Simulation summary

SrIn2SnO6 [R-3]; LAK (remark: doubtful: it includes the strain energy of another functional's geometry); formation energy -2.20 eV atom⁻¹
In3As2Sb [Immm]; r²SCAN+SOC (remark: doubtful: it includes the strain energy of another functional's geometry); formation energy -0.11 eV atom⁻¹
LaRu3Ni2 [P6/mmm]; MACE-MPA-0 (machine-learned potential); formation energy -0.01 eV atom⁻¹
Al6MoO12 [R-3]; GGA-PBEsol; formation energy -2.73 eV atom⁻¹
BaZnAlGa2 [Imm2]; LDA; formation energy -0.42 eV atom⁻¹
Al4Fe2IrRh [P4/mmm]; r²SCAN (remark: doubtful: it includes the strain energy of another functional's geometry); formation energy -0.62 eV atom⁻¹
Zr2CrAg [P4/mmm]; N12; formation energy 0.03 eV atom⁻¹
calcium thiosilicate (Ca2SiS4) [P2_1/m]; HSE06; formation energy -1.61 eV atom⁻¹
Hf2WS2Se4 [P3m1]; SOGGA11 (remark: doubtful: it includes the strain energy of another functional's geometry); formation energy -0.96 eV atom⁻¹
Au2Sn3Pb [Pn-3m]; LDA (remark: doubtful: it includes the strain energy of another functional's geometry); formation energy -0.10 eV atom⁻¹
Mo3InC2 [P63/mmc]; SOGGA; formation energy -0.04 eV atom⁻¹
NaLi2InF6 [R3]; HSE06; formation energy -2.88 eV atom⁻¹
TiRhCu2Ni2 [Imm2]; PET-OMat-S (machine-learned potential); formation energy -0.21 eV atom⁻¹
HfZrAg [P4/mmm]; GGA-PBEsol; formation energy -0.13 eV atom⁻¹
arsenic pentaselenide (As2Se5) [C2/m]; RPA@r²SCAN (remark: doubtful: it includes the strain energy of another functional's geometry); formation energy -0.02 eV atom⁻¹
Ga2Te2ClBr [P-1], P-1 order with 50% unlike pairs; r²SCAN+D4; formation energy -0.77 eV atom⁻¹
Hf4TiMo [Amm2]; PET-OMat-S (machine-learned potential); formation energy 0.03 eV atom⁻¹
NbSeTe [P1]; rev-vdW-DF2; formation energy -0.63 eV atom⁻¹
ordered Ga0.5Al0.5N [P-3m1]; MACE-MPA-0+D3(BJ) (machine-learned potential); formation energy -0.90 eV atom⁻¹
CuNbS3 [C2/m]; GGA-PBEsol; formation energy -0.56 eV atom⁻¹
ordered LiAl0.5Ga0.5Se2 [I-4]; LDA (remark: doubtful: it includes the strain energy of another functional's geometry); formation energy -1.01 eV atom⁻¹
ZnPo [F-43m]; r²SCAN; formation energy -0.32 eV atom⁻¹
NbWCu2Rh2 [Imm2]; SevenNet-l3i5 (machine-learned potential); formation energy -0.05 eV atom⁻¹
MgIn2Se4 [P-42m]; r²SCAN; formation energy -0.93 eV atom⁻¹
ZnIn4P4O [R3m]; r²SCAN; formation energy -0.44 eV atom⁻¹
Mg4Hg3Se3Te4 [R3m]; GGA-PBEsol; formation energy -0.64 eV atom⁻¹
Y4Ti3O12 [R-3]; r²SCAN; formation energy -3.69 eV atom⁻¹
ZnAl2HfN4 [I-42m]; r²SCAN; formation energy -1.28 eV atom⁻¹
V2SnPt2Te10 [Cm]; r²SCAN+D3(BJ); formation energy -0.37 eV atom⁻¹
TlLaIn2Cl6 [R3]; MACE-MPA-0 (machine-learned potential); formation energy -1.62 eV atom⁻¹
SnAl2O4 [Cmcm]; LDA; formation energy -2.65 eV atom⁻¹
Li2NaTaSe2S2 [Fmm2]; GGA-PBEsol; formation energy -1.04 eV atom⁻¹